First-principles data

YFe6Sn6 (P6/mmm) by r2SCAN => plasma frequency 2.40 eV, rms Fermi velocity 2.98 ×10⁵ m/s, resistivity times mean free path 27.3 ×10⁻¹⁶ Ω m², lowest plasma frequency 2.25 eV, highest plasma frequency 2.67 eV, resistivity times mean free path along best axis 25.9 ×10⁻¹⁶ Ω m²
Rh2PdSn (P4/mmm) by r2SCAN => plasma frequency 5.03 eV, rms Fermi velocity 4.20 ×10⁵ m/s, resistivity times mean free path 8.73 ×10⁻¹⁶ Ω m², lowest plasma frequency 4.69 eV, highest plasma frequency 5.65 eV, resistivity times mean free path along best axis 7.54 ×10⁻¹⁶ Ω m²